Calculated properties

| compound | system | method | remark | C(attacked)–C(leaving) distance [Å] | C–Br distance (attacked atom to the molecule's Br) [Å] | internuclear distance r from the transferred H to the Br of the attacking molecule [Å] | distance d(C–H) between the leaving and transferred atoms [Å] |
|---|---|---|---|---|---|---|---|
| C96H54 model of a-C:H at 36 at% H | reaction C-C + HBr → C-Br + H-C of one molecule with one C-C bond, final state, representative 1.58 Å C–C bond, attacked C with 2 H + 2 C neighbours, leaving C with 1 H + 3 C neighbours at 101°, 106°, 113° to the bond | r²SCAN+rVV10 | the glass is a bond-switching model | 3.99 | 1.97 | 2.49 | 1.09 |